[DFT-PBEsol] Nb3TaC4 (R-3m, rhombohedral): bulk modulus = 326 GPa